| compound | theory | remark | result |
|---|---|---|---|
| a-As9S85Se6 | r2SCAN+rVV10 | a learned potential made the glass | harmonic heat capacity at 100 K 0.348 kJ/(kg K); harmonic heat capacity at 150 K 0.442 kJ/(kg K); harmonic heat capacity at 200 K 0.504 kJ/(kg K); harmonic heat capacity at 250 K 0.543 kJ/(kg K); harmonic heat capacity at 300 K 0.569 kJ/(kg K); harmonic heat capacity at 400 K 0.599 kJ/(kg K) |
| a-HfAlOxNy (Hf:Al = 88:12, O:N = 50:50) | r2SCAN+rVV10 | a learned potential made the glass | harmonic heat capacity at 500 K 0.307 kJ/(kg K); harmonic heat capacity at 600 K 0.318 kJ/(kg K) |
| a-Hf0.84Zr0.16O2 | r2SCAN+rVV10 | a learned potential made the glass | harmonic heat capacity at 500 K 0.340 kJ/(kg K); harmonic heat capacity at 600 K 0.351 kJ/(kg K) |
| B12Co52Fe36 metallic glass | r²SCAN | a learned potential made the glass | harmonic heat capacity at 100 K 0.234 kJ/(kg K); harmonic heat capacity at 150 K 0.325 kJ/(kg K); harmonic heat capacity at 200 K 0.376 kJ/(kg K); harmonic heat capacity at 250 K 0.406 kJ/(kg K); harmonic heat capacity at 300 K 0.425 kJ/(kg K); harmonic heat capacity at 400 K 0.447 kJ/(kg K) |
| a-Ge28S35Se37 | r2SCAN+rVV10 | a learned potential made the glass | harmonic heat capacity at 100 K 0.239 kJ/(kg K); harmonic heat capacity at 150 K 0.301 kJ/(kg K); harmonic heat capacity at 200 K 0.338 kJ/(kg K); harmonic heat capacity at 250 K 0.360 kJ/(kg K); harmonic heat capacity at 300 K 0.374 kJ/(kg K); harmonic heat capacity at 400 K 0.389 kJ/(kg K) |
| a-AlCaBOxNy (Al:Ca:B = 65:19:16, O:N = 95:5) | r2SCAN+rVV10 | a learned potential made the glass | harmonic heat capacity at 100 K 0.262 kJ/(kg K); harmonic heat capacity at 150 K 0.428 kJ/(kg K); harmonic heat capacity at 200 K 0.571 kJ/(kg K); harmonic heat capacity at 250 K 0.687 kJ/(kg K); harmonic heat capacity at 300 K 0.781 kJ/(kg K); harmonic heat capacity at 400 K 0.914 kJ/(kg K) |
| amorphous Ge36Te39S25 | r2SCAN+rVV10 | a learned potential made the glass | harmonic heat capacity at 500 K 0.290 kJ/(kg K); harmonic heat capacity at 600 K 0.292 kJ/(kg K) |
| a-As18Ge46Se36 | r2SCAN+rVV10 | a learned potential made the glass | harmonic heat capacity at 100 K 0.223 kJ/(kg K); harmonic heat capacity at 150 K 0.271 kJ/(kg K); harmonic heat capacity at 200 K 0.294 kJ/(kg K); harmonic heat capacity at 250 K 0.306 kJ/(kg K); harmonic heat capacity at 300 K 0.313 kJ/(kg K); harmonic heat capacity at 400 K 0.321 kJ/(kg K) |
| a-Ge27In15Te58 | r2SCAN+rVV10 | a learned potential made the glass | harmonic heat capacity at 500 K 0.223 kJ/(kg K); harmonic heat capacity at 600 K 0.223 kJ/(kg K) |
| a-N0.55Si0.3B0.15 (density 2.854 g/cm³) | r2SCAN+rVV10 | a learned potential made the glass | harmonic heat capacity at 500 K 1.04 kJ/(kg K); harmonic heat capacity at 600 K 1.13 kJ/(kg K) |
| a-AlSiOxNy (Al:Si = 72:28, O:N = 60:40) | r2SCAN+rVV10 | a learned potential made the glass | harmonic heat capacity at 500 K 0.996 kJ/(kg K); harmonic heat capacity at 600 K 1.06 kJ/(kg K) |
| amorphous Si50B31Ti19 oxide | r2SCAN+rVV10 | a learned potential made the glass | harmonic heat capacity at 500 K 0.980 kJ/(kg K); harmonic heat capacity at 600 K 1.05 kJ/(kg K) |
| amorphous As40S35Te25 | r2SCAN+rVV10 | a learned potential made the glass | harmonic heat capacity at 100 K 0.223 kJ/(kg K); harmonic heat capacity at 150 K 0.270 kJ/(kg K); harmonic heat capacity at 200 K 0.295 kJ/(kg K); harmonic heat capacity at 250 K 0.310 kJ/(kg K); harmonic heat capacity at 300 K 0.318 kJ/(kg K); harmonic heat capacity at 400 K 0.328 kJ/(kg K) |
| a-Hf0.6Y0.4O1.8 | r2SCAN+rVV10 | a learned potential made the glass | harmonic heat capacity at 100 K 0.136 kJ/(kg K); harmonic heat capacity at 150 K 0.202 kJ/(kg K); harmonic heat capacity at 200 K 0.253 kJ/(kg K); harmonic heat capacity at 250 K 0.290 kJ/(kg K); harmonic heat capacity at 300 K 0.316 kJ/(kg K); harmonic heat capacity at 400 K 0.350 kJ/(kg K) |
| a-ZrScHfOxNy (Zr:Sc:Hf = 67:21:12, O:N = 51:49) | r2SCAN+rVV10 | a learned potential made the glass | harmonic heat capacity at 500 K 0.490 kJ/(kg K); harmonic heat capacity at 600 K 0.507 kJ/(kg K) |
| Ca0.7Ti0.3 metallic glass | r²SCAN | a learned potential made the glass; the alloy has partly unmixed | harmonic heat capacity at 100 K 0.430 kJ/(kg K); harmonic heat capacity at 150 K 0.506 kJ/(kg K); harmonic heat capacity at 200 K 0.539 kJ/(kg K); harmonic heat capacity at 250 K 0.555 kJ/(kg K); harmonic heat capacity at 300 K 0.565 kJ/(kg K); harmonic heat capacity at 400 K 0.575 kJ/(kg K) |